HSE06+D3(BJ) predicts that monoclinic Hf<sub>2</sub>ZrSeS<sub>5</sub> (Cm) (remark: doubtful: it includes the strain energy of another functional's geometry) has an energy relative to the composition-weighted average of ZrHf<sub>2</sub>Se<sub>6</sub> and ZrHf<sub>2</sub>S<sub>6</sub> in their P-31m forms of 2.001 meV per atom. LDA predicts that monoclinic Hf<sub>2</sub>ZrSe<sub>3</sub>S<sub>3</sub> (Cm) (remark: doubtful: it includes the strain energy of another functional's geometry) has an energy relative to the composition-weighted average of ZrHf<sub>2</sub>Se<sub>6</sub> and ZrHf<sub>2</sub>S<sub>6</sub> in their P-31m forms of 2.118 meV per atom.